First-principles data

monoclinic Ca3HfLaO9Ta(20-1) surface (space group P21/c)
functional: DFT-r2SCAN
specific surface energy: 1.3 J/m²

orthorhombic Mg2O4Pd(110) surface (space group Cmmm)
functional: r2SCAN+rVV10
specific surface energy: 1.7 J/m²

BeS3 (space group I-43m), (321) surface
functional: DFT-r2SCAN
remark: perhaps lowered by a distortion
specific surface energy: 0.3 J/m²

rhombohedral AgO3Ta(02-21) surface (space group R-3c)
functional: DFT-r2SCAN
specific surface energy: 1.0 J/m²

cubic O6Sr2TaTi(100) surface (space group Fm-3m)
functional: r2SCAN+rVV10
specific surface energy: 1.5 J/m²

monoclinic Al2Ca3Cu2NdO10(001) surface (space group P21)
functional: DFT-r2SCAN
specific surface energy: 1.1 J/m²

rhombohedral La2LiMg3(01-15) surface (space group R-3m)
functional: DFT-r2SCAN
specific surface energy: 0.8 J/m²

Na2TiF6 (space group R3), (02-21) surface
functional: DFT-r2SCAN
specific surface energy: 0.3 J/m²

orthorhombic Ge8Ir8Nb3Ta3V2(104) surface (space group Pmm2)
functional: DFT-r2SCAN
remark: may be polar
specific surface energy: 2.1 J/m²

monoclinic CuK5O4(011) surface (space group P21/c)
functional: r2SCAN+U
remark: may be polar
specific surface energy: 0.5 J/m²

orthorhombic BeGeN2(320) surface (space group Pna21)
functional: r2SCAN+rVV10
remark: may be polar
specific surface energy: 2.6 J/m²

Cd2NiO4 (space group P4122), (110) surface, no spin
functional: r2SCAN+U
specific surface energy: 1.1 J/m²